Simulation summary

r²SCAN+rVV10 predicts that wurtzite ZnO with 25% Cd on the cation sublattice ((0001) film, +1% epitaxial strain, one Zn36Cd12O48 SQS supercell) has an average Born dynamical charge of Zn transverse to the c axis of 2.16 e, an average Born effective charge of Zn, ∥ c of 2.15 e, an average Born dynamical charge of Cd transverse to the c axis of 2.23 e, an average Born effective charge of Cd, ∥ c of 2.27 e, an average Born dynamical charge of O transverse to the c axis of -2.18 e and an average Born effective charge of O, ∥ c of -2.18 e.

r²SCAN+rVV10 gives polar Pca2₁ Hf0.5Zr0.5O2 containing Zn on 3.12% of cation sites together with compensating O-site vacancies on 1.56% of O sites ((111) film, -2% epitaxial strain, one Zr16Hf15ZnO63 SQS supercell) an average dynamical charge of Zn, Born (transverse) of 2.41 e, an average dynamical charge of Hf, Born (transverse) of 5.22 e, an average dynamical charge of Zr, Born (transverse) of 5.31 e and an average dynamical charge of O, Born (transverse) of -2.63 e.

r²SCAN+rVV10 gives wz-ZnO ((0001)-oriented film, 0% biaxial strain) an average Born dynamical charge of Zn transverse to the c axis of 2.09 e, an average Born effective charge of Zn, ∥ c of 2.14 e, an average Born dynamical charge of O transverse to the c axis of -2.09 e and an average Born effective charge of O, ∥ c of -2.14 e.

r²SCAN+rVV10 gives wurtzite ZnO with 50% Mg on the cation sublattice ((0001) film, +1% epitaxial strain, one Zn24Mg24O48 SQS supercell) an average Born dynamical charge of Zn transverse to the c axis of 1.99 e, an average Born effective charge of Zn, ∥ c of 2.02 e, an average Born dynamical charge of Mg transverse to the c axis of 1.87 e, an average Born effective charge of Mg, ∥ c of 1.97 e, an average Born dynamical charge of O transverse to the c axis of -1.93 e and an average Born effective charge of O, ∥ c of -1.99 e.

r²SCAN+rVV10 gives Zn-doped monoclinic ZrO2 (P21/c) with Zn on 3.12% of cation sites and charge-compensating vacancies on 1.56% of O sites (unstressed, disorder represented by a single Zr31ZnO63 quasirandom cell) an average dynamical charge of Zn, Born (transverse) of 2.48 e, an average dynamical charge of Zr, Born (transverse) of 5.28 e and an average dynamical charge of O, Born (transverse) of -2.64 e.

r²SCAN+rVV10 predicts that wurtzite ZnO with 25% Be on the cation sublattice ((0001) film, -2% epitaxial strain, one Zn36Be12O48 SQS supercell) has an average Born dynamical charge of Zn transverse to the c axis of 2.01 e, an average Born effective charge of Zn, ∥ c of 2.11 e, an average Born dynamical charge of Be transverse to the c axis of 1.92 e, an average Born effective charge of Be, ∥ c of 1.97 e, an average Born dynamical charge of O transverse to the c axis of -1.99 e and an average Born effective charge of O, ∥ c of -2.08 e.

r²SCAN+rVV10 gives t-ZrO2:Zn (P42/nmc) with 3.12% Zn on the cation sublattice and 1.56% charge-compensating V_O on the O sublattice (εxx = εyy = -2% referred to the polar phase's (001) plane, this phase's own lowest-energy orientation, one SQS realization, Zr31ZnO63) an average dynamical charge of Zn, Born (transverse) of 2.36 e, an average dynamical charge of Zr, Born (transverse) of 5.42 e and an average dynamical charge of O, Born (transverse) of -2.70 e.